Crystal; Symmetry; Case; Theory; Remark; Result
Pb4S3Te; R-3m; -; DFT-PBEsol; doubtful; hole mass (harmonic mean over directions) 0.107 m_e
FeNbS2Se2; P-6m2; -; DFT-HSE06; -; calculated band gap 0.00 eV
Ta3Mo3N4; P4mm; -; DFT-PBEsol; -; density of states within about 0.2 eV of the Fermi level 0.335 states/eV per atom
YF3; Fm-3m; on the lattice of BiF3; DFT-PBE; -; hole mass (harmonic mean over directions) 2.815 m_e
Ti3SeS2; Cm; -; DFT-PBEsol; -; "lattice constant a 8.625 Å; lattice constant b 3.270 Å; lattice constant c 6.526 Å; density 5.276 g/cm³; mean distance to the nearest neighbour 2.453 Å; β of the conventional cell 101.3 °"
Si2GeSn; P3m1; at 1 GPa; MACE-MPA-0 (machine-learned potential); without LO-TO splitting; highest zone-center phonon frequency 403 cm-1
Sr2FeNbO6; P4/mmm; -; DFT-PBEsol; -; net magnetic moment 0.32 μB/atom
SrLi2Si2; I4/mmm; -; PET-OMat-S (machine-learned potential); -; "elastic constant C44 39.73 GPa; Poisson's ratio (Hill average) 0.161; longitudinal speed of sound in a polycrystal 5.496 km/s; transverse speed of sound in a polycrystal 3.495 km/s; elastic Debye temperature 412.3 K"